compound  case  theory  remark  EA [eV]
WMoTe4  sheet  r2SCAN  -  3.85
Ge$_2$NBr  two-dimensional crystal  PBE  -  4.12
BiSbSeTe2  sheet, +3.2% uniaxial strain in its plane, at right angles to a shortest lattice vector, other dimensions held  RPBE+D3  doubtful  4.65
SnGeSb$_4$Te$_8$  two-dimensional crystal  PBE  doubtful  4.89